{"compound": "cubic PdSc2", "space_group": "Fd-3m", "system": "Ag at the Pd position, 1 out of 8", "method": "SOGGA", "remark": "doubtful: the moment doesn't fit the electron count, so bands are partly filled on this k-mesh", "net μ_spin per cell [μ_B]": 0.663, "largest on-site spin moment [μ_B]": 0.041}
{"compound": "rocksaline MgMoN2", "system": "Ag at the Mo position, 1 out of 8", "method": "optPBE-vdW", "remark": "doubtful: the moment doesn't fit the electron count, so bands are partly filled on this k-mesh", "net μ_spin per cell [μ_B]": 2.077, "largest on-site spin moment [μ_B]": 0.280}
{"compound": "monoclinic HgNaSe(0 1 0) surface", "space_group": "C2/m", "system": "5.4 Å slab", "method": "r²SCAN", "surface energy per unit area [J/m2]": 0.24}
{"compound": "tetragonal Ag4AlAu5", "space_group": "P4/mmm", "system": "Pb at the Al position, 1 out of 4", "method": "GGA-PBEsol", "substitution energy [eV]": 2.57}
{"compound": "GeCu2O4", "space_group": "C2/c", "system": "F substituting for O, 1 in 16", "method": "PBEsol0", "calculated widest gap in the density of states around EF [eV]": 2.269, "calculated E_LUMO − E_HOMO [eV]": 0.000}
{"compound": "orthorhombic Ag2O4W", "space_group": "Pnnm", "expt.": "Ag2O4W (β): optical gap = 2.93 eV (powder, UV-vis diffuse reflectance)", "method": "HSE", "remark": "doubtful: it relaxed to a cell whose proportions differ from the given one's by over 8%", "calculated widest gap in the density of states around EF [eV]": 3.340, "calculated E_LUMO − E_HOMO [eV]": 3.340}
{"compound": "orthorhombic AgLa2Si3", "space_group": "Fmmm", "system": "Lu at the La position (next to 4 Ag and 8 Si), 1 out of 8", "method": "optB88-vdW", "remark": "doubtful: it includes the strain energy of another functional's geometry", "substitution energy [eV]": 0.91}
{"compound": "rhombohedral ordered Hg0.5Mg0.5Te(11-20) surface", "space_group": "R3m", "system": "6.9 Å slab", "method": "HSE06@PBE", "calculated energy gap [eV]": 1.98}
{"compound": "NiGa2Al", "space_group": "P21/m", "method": "GGA-PBEsol", "electronic DOS in a window of about ±0.4 eV centered on the Fermi energy [states/eV per atom]": 0.272}
{"compound": "triclinic NaO4S(0 0 1) surface", "space_group": "P-1", "system": "5.8 Å slab", "method": "HSE", "ionization potential [eV]": 8.47}
{"compound": "trigonal F6KLiRh", "space_group": "P312", "method": "r2SCAN+D3(BJ)", "remark": "doubtful", "mh* (harmonic average over directions) [mₑ]": 7.464}
{"compound": "Ag4TeSe5", "space_group": "I4/m", "system": "(110) surface, 18.5 Å film", "method": "rMS-RPBEl", "electronic DOS in a window of about ±0.2 eV centered on the Fermi energy [states/eV per atom]": 0.483}
{"compound": "rhombohedral AlAs5Ga6Sb2", "space_group": "R3m", "system": "Cd at the Al position, 1 out of 4", "method": "GGA-PBEsol", "remark": "doubtful: the moment doesn't fit the electron count, so bands are partly filled on this k-mesh", "net μ_spin per cell [μ_B]": 0.630, "largest on-site spin moment [μ_B]": 0.075}
{"compound": "ZnAl3", "space_group": "P4/mmm", "system": "(110) surface, 8.0 Å film", "method": "r²SCAN", "electronic DOS in a window of about ±0.2 eV centered on the Fermi energy [states/eV per atom]": 0.410}
{"compound": "cubic Ni5Ti", "space_group": "F-43m", "method": "HSE", "calculated energy gap [eV]": 0.00}
{"compound": "hexagonal LaLiPd", "space_group": "P-62m", "method": "r²SCAN", "electronic DOS in a window of about ±0.4 eV centered on the Fermi energy [states/eV per atom]": 0.528}